{"compound": "FeCo3Ni3", "space_group": "P6_3/m", "method": "PBEsol", "density of states within about 0.4 eV of the Fermi level [states/eV per atom]": 0.797, "spin polarisation near the Fermi level [%]": -46.81, "largest spin moment on one atom [μB]": 2.643}
{"compound": "Ga4Al2P3As3", "space_group": "Pm", "system": "P_As^× defect (site 2 of 3), 24-atom cell", "method": "HSE06", "calculated widest gap near the Fermi level [eV]": 1.990, "calculated gap between filled and empty levels [eV]": 1.990}
{"compound": "(010) ordered Ga1.5Al0.5NAs surface", "space_group": "Cm", "system": "8.9 Å film", "method": "r²SCAN+SOC", "ionization potential [eV]": 4.8}
{"compound": "ScPd2Ga", "space_group": "Fm-3m", "system": "(110) surface, 15.6 Å film", "method": "PBEsol", "density of states within about 0.2 eV of the Fermi level [states/eV per atom]": 0.538}
{"compound": "Ti4AlSb", "space_group": "C2/m", "method": "vdW-DF2", "density of states within about 0.2 eV of the Fermi level [states/eV per atom]": 0.901}
{"compound": "(110) PtCu surface", "space_group": "Pmc2_1", "system": "11.4 Å film", "method": "PBEsol", "surface energy [J/m²]": 2.1}
{"compound": "(11-20) PbCdSnS3 surface", "space_group": "P3m1", "system": "8.1 Å film", "method": "r2SCAN", "surface energy [J/m²]": 0.2}
{"compound": "ordered Cs0.5Rb0.5LiCdTe2", "space_group": "C222", "method": "PET-OMat-S (machine-learned potential)", "bulk modulus [GPa]": 17}